DFT results

Formula & Symmetry & Method & Formation enthalpy [eV/atom] \\
\hline
Fr₃AuSe₂ (francium gold selenide) & R3̄c & r2SCAN+rVV10 & -1.06 \\
Nb4AlB & P4/mcc & r2SCAN & -0.41 \\
K₃PH₆ & Cmc2₁ & r2SCAN & -0.22 \\
Ca-Fe-Al compound CaFeAl₃ & Pm3̄m & r2SCAN & -0.18 \\
Ba5Si6 & Cmmm & r2SCAN & -0.51 \\
Sr₄Pd₃Si (strontium palladium silicide) & Pmm2 & r2SCAN & -0.59 \\
Ni₂MnFe₃P₆O₂₄ & R3 & r2SCAN+U & -2.08 \\
Sr₅As₃ (strontium arsenide) & P6₃/mcm & r2SCAN+rVV10 & -1.29 \\
Ba-In-Ga-Al compound Ba₂In₃GaAl₄ & P4̄m2 & r2SCAN & -0.37 \\
EuNbO4 & C2/c & r2SCAN & -3.16 \\
Y₃Ag₂Si₄ (yttrium silver silicide) & C2/m & r2SCAN & -0.65 \\
HgMnSe₂ (mercury manganese selenide) & P3m1 & r2SCAN+rVV10 & -0.48 \\
SrAu₃Ge₃ (strontium gold germanide) & P2₁/m & r2SCAN & -0.26 \\
AgBi₂NbO₆ (silver bismuth niobium oxide) & P2₁/c & r2SCAN & -1.68 \\
Sr₂Rh₃ZnSb₄ (strontium rhodium zinc antimonide) & P4̄m2 & r2SCAN & -0.71 \\
Mn₂Na₃SbS₆ & C2/m & r2SCAN & -0.99 \\
HoAgSe₂ (holmium silver selenide) & P2₁2₁2₁ & r2SCAN & -1.42 \\
NbNi₄P₁₆ (niobium nickel phosphide) & C2/c & r2SCAN & -0.36 \\
YCr₆S₈ (yttrium chromium sulfide) & R3̄ & r2SCAN & -1.10 \\
Sr-La-Ga compound SrLa₂Ga₄ & Immm & r2SCAN & -0.64 \\
YZnIn & Imm2 & r2SCAN & -0.55 \\
Ti-Co-Ir compound Ti₄Co₃Ir & R3̄m & r2SCAN & -0.58 \\
SrAlSi₂ (strontium aluminum silicide) & P3̄m1 & r2SCAN & -0.37 \\
BaYAu₂Ge₂ (barium yttrium gold germanide) & P3̄m1 & r2SCAN & -0.83 \\